Calculated properties

Crystal & System & Functional & Remark & Result \\
\hline
tetragonal (P42/nmc) ZrO2 with Al on 6.25% of the cation sites and compensating vacancies on 1.56% of the O sites & clamped to the polar phase's (001) plane at -1% biaxial strain, in its own lowest orientation, one quasi-random Zr30Al2O63 cell & PBEsol & the same calculation in r2SCAN+rVV10 missed its lab check & average clamped static dielectric constant 40.1; out-of-plane static permittivity at fixed strain, fourfold axis in plane 51.4; smallest principal component of the clamped static dielectric tensor 20.3; median principal value of the static relative permittivity tensor, constant strain 48.6; ε_max^S (static, largest principal value) 51.5 \\
Ruddlesden-Popper Sr₃Ti₂O₇ with 2 Sr replaced by Pb per 2 formula units & lowest arrangement found, stress-free, space group P-1, the ideal Ruddlesden-Popper cell's axes a ≤ b, single domain at 0 K and fixed strain & r2SCAN+rVV10 with PBEsol's Born charges and ε∞ & this method missed its lab check & orientationally averaged static dielectric constant 86.4; static dielectric constant along a 144; static relative permittivity along the b axis 51.2; static dielectric constant along c 64.0 \\
polar o-HfO₂ with 3.12% of the cations replaced by Ca and 1.56% of the O sites left vacant as compensation & (111) film at -3% biaxial strain, one quasi-random Hf31CaO63 cell & PBEsol & not checked against measurements & average clamped static dielectric constant 21.4; out-of-plane static relative permittivity of the film, strain-clamped 23.8; direction-averaged optical permittivity 5.09; static k value along the long a-axis at fixed strain 18.7; static dielectric constant along b at fixed strain 22.3; clamped static relative permittivity along the polar axis c 23.3 \\
Si-doped m-HfO₂ (space group P21/c), 3.12 cat.% Si, with uncompensated O vacancies at 1.56% of O sites & stress-free, one quasi-random Hf31SiO63 cell & r2SCAN & not checked against measurements & average clamped static dielectric constant 17.8; direction-averaged optical permittivity 4.64; smallest principal component of the clamped static dielectric tensor 14.6; median principal value of the static relative permittivity tensor, constant strain 18.0; ε_max^S (static, largest principal value) 20.9 \\
polar o-Hf₀.₅Zr₀.₅O₂ with 6.25% of the cations replaced by La and 1.56% of the O sites left vacant as compensation & (111) film at -1% biaxial strain, one quasi-random Hf15Zr15La2O63 cell & LDA & not checked against measurements & average clamped static dielectric constant 23.2; out-of-plane static relative permittivity of the film, strain-clamped 23.8; direction-averaged optical permittivity 5.30; static k value along the long a-axis at fixed strain 20.5; static dielectric constant along b at fixed strain 24.4; clamped static relative permittivity along the polar axis c 24.6 \\
rutile-structured TiO₂ & (101) film at +0.5% biaxial strain, space group P21/c, the ideal rutile cell's axes, single domain at 0 K and fixed strain & LDA & the same calculation in r2SCAN+rVV10 missed its lab check; undoped rutile TiO2 comes out much too soft & orientationally averaged static dielectric constant 299; total (electronic + ionic) out-of-plane dielectric constant 333; static dielectric constant along a 231; static relative permittivity along the b axis 239; static dielectric constant along c 429 \\
(Lu, Ta)-codoped t-ZrO₂ (P42/nmc) with dopants on 12.5% and 12.5% of cation sites, respectively & stress-free, one quasi-random Zr24Lu4Ta4O64 cell & r2SCAN+rVV10 & this method missed its lab check & average clamped static dielectric constant 36.4; smallest principal component of the clamped static dielectric tensor 22.4; median principal value of the static relative permittivity tensor, constant strain 43.1; ε_max^S (static, largest principal value) 43.7 \\
P42/nmc tetragonal Hf₀.₅Zr₀.₅O₂, Ga on 6.25% of cation sites, compensating O vacancies on 1.56% of O sites & clamped to the polar phase's (001) plane at 0% biaxial strain, in its own lowest orientation, one quasi-random Hf15Zr15Ga2O63 cell & r2SCAN & the same calculation in r2SCAN+rVV10 missed its lab check; the tetragonal cell is distorted, and is tetragonal only on average & average clamped static dielectric constant 42.9; out-of-plane static permittivity at fixed strain, fourfold axis in plane 60.9; smallest principal component of the clamped static dielectric tensor 18.8; median principal value of the static relative permittivity tensor, constant strain 47.9; ε_max^S (static, largest principal value) 62.1 \\
CaTiO₃ (perovskite, 8 f.u. cell, 7 Zr in place of Ti) & one quasi-random cell, stress-free, space group P-1, pseudocubic axes a ≤ b ≤ c, single domain at 0 K and fixed strain & PBEsol & the same calculation in r2SCAN+rVV10 missed its lab check; a very soft mode makes the permittivity uncertain along one axis; r2SCAN+rVV10 overestimates undoped CaTiO3's permittivity & orientationally averaged static dielectric constant 71.9; static dielectric constant along a 107; static relative permittivity along the b axis 53.8; static dielectric constant along c 54.5 \\
La-substituted m-phase HfO₂ (P21/c) with a La cation fraction of 6.25% and a compensating O-vacancy fraction of 1.56% & clamped to the polar phase's (111) plane at +2% biaxial strain, in its own lowest orientation, one quasi-random Hf30La2O63 cell & r2SCAN+rVV10 & not checked against measurements & average clamped static dielectric constant 19.1; zero-frequency out-of-plane permittivity, strain-clamped, with long axis roughly 55° and twofold axis roughly 55° from the film normal and the normal in the obtuse monoclinic angle 19.8; direction-averaged optical permittivity 4.70; smallest principal component of the clamped static dielectric tensor 16.4; median principal value of the static relative permittivity tensor, constant strain 19.8; ε_max^S (static, largest principal value) 21.1 \\
rutile TiO₂ supercell (8 formula units) with 1 Sn substituting for Ti & (110) film clamped to the lattice of MoO2, space group Cm, the ideal rutile cell's axes a ≤ b, single domain at 0 K and fixed strain & PBEsol & the same calculation in r2SCAN+rVV10 missed its lab check; the cell is polar, so this may be a frozen ferroelectric's response; undoped rutile TiO2 comes out much too soft & orientationally averaged static dielectric constant 66.9; total (electronic + ionic) out-of-plane dielectric constant 98.2; static dielectric constant along a 63.3; static relative permittivity along the b axis 63.3; static dielectric constant along c 74.1 \\
polar orthorhombic (Pca21) Hf0.5Zr0.5O2 with Y on 6.25% of the cation sites and compensating vacancies on 1.56% of the O sites & (111) film at +1% biaxial strain, one quasi-random Hf15Zr15Y2O63 cell & LDA & not checked against measurements & average clamped static dielectric constant 24.0; out-of-plane static relative permittivity of the film, strain-clamped 23.3; direction-averaged optical permittivity 5.24; static k value along the long a-axis at fixed strain 20.6; static dielectric constant along b at fixed strain 25.6; clamped static relative permittivity along the polar axis c 25.8 \\
SrTiO₃ (perovskite, 8 f.u. cell, 1 Sn in place of Ti) & stress-free, space group R3, pseudocubic axes a ≤ b ≤ c, single domain at 0 K and fixed strain & r2SCAN+rVV10 with PBEsol's Born charges and ε∞ & this method missed its lab check; the cell is polar, so this may be a frozen ferroelectric's response; omits the quantum motion that keeps real SrTiO3 non-polar & orientationally averaged static dielectric constant 153; static dielectric constant along a 153; static relative permittivity along the b axis 153; static dielectric constant along c 153 \\
orthorhombic Pca2_1 ZrO₂ with Al and Ce on 6.25% and 3.12% of the cation sites and compensating V_O on 1.56% of the O sites & stress-free, one quasi-random Zr29Al2CeO63 cell & r2SCAN+rVV10 & - & average clamped static dielectric constant 27.0; static k value along the long a-axis at fixed strain 21.6; static dielectric constant along b at fixed strain 27.9; clamped static relative permittivity along the polar axis c 31.6 \\
Co-substituted m-phase HfO₂ (P21/c) with a Co cation fraction of 6.25% and a compensating O-vacancy fraction of 3.12% & stress-free, one quasi-random Hf30Co2O62 cell & PBEsol & - & average clamped static dielectric constant 17.9; smallest principal component of the clamped static dielectric tensor 15.1; median principal value of the static relative permittivity tensor, constant strain 18.8; ε_max^S (static, largest principal value) 19.7 \\
O-deficient orthorhombic Pca2_1 ZrO₂ with uncompensated vacancies on 1.56% of the O sites & (001) film at -2% biaxial strain, Zr32O63 cell & LDA & not checked against measurements & average clamped static dielectric constant 23.3; out-of-plane static relative permittivity of the film, strain-clamped 25.1; direction-averaged optical permittivity 5.77; static k value along the long a-axis at fixed strain 20.2; static dielectric constant along b at fixed strain 24.6; clamped static relative permittivity along the polar axis c 25.1 \\
Sr-substituted m-phase Hf₀.₅Zr₀.₅O₂ (P21/c) with a Sr cation fraction of 3.12% and a compensating O-vacancy fraction of 1.56% & clamped to the polar phase's (111) plane at -1% biaxial strain, in its own lowest orientation, one quasi-random Zr16Hf15SrO63 cell & r2SCAN+rVV10 & not checked against measurements; the monoclinic phase is strongly distorted & average clamped static dielectric constant 26.6; static permittivity normal to the film at fixed strain, with its long axis at about 55° to the film's normal, its twofold axis at about 55° to the film's normal and the normal within its acute angle 24.4; direction-averaged optical permittivity 4.68; smallest principal component of the clamped static dielectric tensor 17.1; median principal value of the static relative permittivity tensor, constant strain 24.1; ε_max^S (static, largest principal value) 38.4 \\
(111) SrTiO₃/SrSnO₃ perovskite SL & 2 and 2 cation planes in turn, stress-free, space group Pc, pseudocubic axes a ≤ b ≤ c, single domain at 0 K and fixed strain & r2SCAN+rVV10 with PBEsol's Born charges and ε∞ & this method missed its lab check; omits the quantum motion that keeps real SrTiO3 non-polar & orientationally averaged static dielectric constant 54.6; out-of-plane εs 32.1; static dielectric constant along a 52.4; static relative permittivity along the b axis 55.7; static dielectric constant along c 55.7 \\
polar o-HfO₂ with 12.5% of the cations replaced by Er and 3.12% of the O sites left vacant as compensation & stress-free, one quasi-random Hf28Er4O62 cell & r2SCAN & - & average clamped static dielectric constant 22.1; static k value along the long a-axis at fixed strain 19.3; static dielectric constant along b at fixed strain 22.7; clamped static relative permittivity along the polar axis c 24.4 \\
polar o-Hf₀.₅Zr₀.₅O₂ with 6.25% of the cations replaced by Gd and 1.56% of the O sites left vacant as compensation & (111) film at -3% biaxial strain, one quasi-random Hf15Zr15Gd2O63 cell & LDA & not checked against measurements & average clamped static dielectric constant 24.1; out-of-plane static relative permittivity of the film, strain-clamped 24.0; direction-averaged optical permittivity 5.28; static k value along the long a-axis at fixed strain 19.5; static dielectric constant along b at fixed strain 23.9; clamped static relative permittivity along the polar axis c 28.8 \\
monoclinic (P21/c) ZrO2 with Ti on 6.25% of the cation sites & clamped to the polar phase's (001) plane at +1% biaxial strain, in its own lowest orientation, one quasi-random Zr30Ti2O64 cell & r2SCAN+rVV10 & not checked against measurements & average clamped static dielectric constant 22.0; clamped out-of-plane static dielectric constant with the long axis normal to the film and the 2-fold axis in-plane 17.7; direction-averaged optical permittivity 5.03; smallest principal component of the clamped static dielectric tensor 17.2; median principal value of the static relative permittivity tensor, constant strain 24.1; ε_max^S (static, largest principal value) 24.8 \\
P42/nmc tetragonal Hf₀.₅Zr₀.₅O₂, Mg on 3.12% of cation sites, compensating O vacancies on 1.56% of O sites & stress-free, one quasi-random Zr16Hf15MgO63 cell & r2SCAN & the same calculation in r2SCAN+rVV10 missed its lab check; the cell is held, and may deform if free; functionals disagree widely & average clamped static dielectric constant 76.8; smallest principal component of the clamped static dielectric tensor 19.0; median principal value of the static relative permittivity tensor, constant strain 99.9; ε_max^S (static, largest principal value) 111.5 \\
monoclinic (P21/c) ZrO2 with C on 12.5% of the cation sites & stress-free, one quasi-random Zr28C4O64 cell & r2SCAN & - & average clamped static dielectric constant 17.2; smallest principal component of the clamped static dielectric tensor 16.1; median principal value of the static relative permittivity tensor, constant strain 16.9; ε_max^S (static, largest principal value) 18.5 \\
P42/nmc tetragonal ZrO₂, Lu on 18.8% of cation sites, compensating O vacancies on 4.69% of O sites & stress-free, one quasi-random Zr26Lu6O61 cell & PBEsol & the same calculation in r2SCAN+rVV10 missed its lab check; nearer to cubic than to tetragonal & average clamped static dielectric constant 37.5; smallest principal component of the clamped static dielectric tensor 29.6; median principal value of the static relative permittivity tensor, constant strain 38.4; ε_max^S (static, largest principal value) 44.3 \\